DFT results

Formula  Symmetry  Case  Theory  Remark  S at carrier concentration 1e+18 cm⁻³ and T = 300 K [μV K⁻¹]  S at carrier concentration 1e+19 cm⁻³ and T = 300 K [μV K⁻¹]  S at carrier concentration 1e+20 cm⁻³ and T = 300 K [μV K⁻¹]  S at carrier concentration 1e+21 cm⁻³ and T = 300 K [μV K⁻¹]
ZnSnAsP  Cc  holes  r2SCAN with spin–orbit coupling  The undoped crystal's own electrons and holes change the coefficient by 10 μV/K or more up to 10¹⁸ per cm³ at 900 K, and the second set's often at heavier doping and lower temperature too. Those values hang on the gap, and on giving electrons and holes the same relaxation time. r2SCAN usually makes a gap too narrow. HSE06 gives these bands a gap of 1.14 eV  417  239  113  42
Y3CuSiS7  #173  electron transport  r2SCAN with spin–orbit coupling  -  -524  -328  -148  -21
Pt2S3  #166  mobile holes (h⁺)  r2SCAN with spin–orbit coupling  The undoped crystal's own electrons and holes change the coefficient by 10 μV/K or more up to 10²¹ per cm³ at 300 K, up to 10²¹ at 600 K and up to 10²¹ at 900 K, and the second set's often at heavier doping and lower temperature too. Those values hang on the overlap, and on giving electrons and holes the same relaxation time. r2SCAN can close a real gap. HSE06 gives these bands no gap  9  9  9  8
BaGaAlO4  C2  holes  r2SCAN with spin–orbit coupling  -  666  469  277  119